amorphous InGaZnO_x (In/Ga/Zn molar ratio 4/1/1), H atom (of a hydroxyl; nearest O at 1.007 and 1.61 Å; its O has Ga at 1.85 Å (which has 4 O), In at 2.16 Å (4 O)) at an O vacancy holding two H (charge +2; as one H on metal and a hydroxyl; the missing O was bonded to 2 In, 1 Ga and 1 Zn; nearest metals In at 1.6 Å, Ga at 2.4 Å, In at 2.5 Å, Zn at 2.8 Å and In at 3.7 Å) by r²SCAN (remark: such values missed their lab check, which had only other elements; a learned potential made the glass) → nuclear quadrupole coupling constant C_Q of ²H 0.179 MHz, EFG tensor asymmetry 0.14
InGaZnO4 in a low-density amorphous state at 4.75 g/cm³, H atom (of a hydroxyl; nearest O at 0.974 and 2.06 Å; its O has Zn at 1.95 Å (which has 3 O), In at 2.13 Å (4 O)) at an O vacancy holding two H (charge +2; as one H on metal and a hydroxyl; the missing O was bonded to 2 In and 1 Ga; nearest metals Ga at 1.7 Å, In at 2.0 Å, In at 2.3 Å, In at 3.6 Å and Zn at 4.6 Å) by r²SCAN (remark: such values missed their lab check, which had only other elements; a learned potential made the glass) → nuclear quadrupole coupling constant C_Q of ²H 0.270 MHz, EFG tensor asymmetry 0.07